Simulation summary

Within HSE06 on r2SCAN geometries, a Ga atom (bonded to 5 O; 3.96 Å from the defect) at an O vacancy holding one H (charge -1; as H on metal; the missing O was bonded to 1 In, 1 Ga and 2 Zn; nearest metals Ga at 1.7 Å, Zn at 1.9 Å, In at 2.4 Å, Zn at 2.5 Å and Ga at 3.5 Å) in amorphous InGaZnO4 (cooled at 3 K/ps) (remark: such values missed their lab check; a learned potential made the glass; it may ionize in a larger cell; metals trap two of the electrons, and in HSE06 such forms are almost never as stable as charge +1) is found to have a ⁷¹Ga QCC (C_Q) of 16.2 MHz.

A Ga atom (bonded to 4 O; 2.89 Å from the defect) at an O vacancy (charge +2; the missing O was bonded to 1 In and 3 Ga; nearest metals In at 2.0 Å, Ga at 2.3 Å, Ga at 2.5 Å, Ga at 2.6 Å and Ga at 2.9 Å) in amorphous In-Ga mixed oxide with a molar In-to-Ga ratio of 1:1 was studied in HSE06 on r2SCAN geometries (remark: such values missed their lab check; a learned potential made the glass), where its ⁷¹Ga QCC (C_Q) equals 34.0 MHz.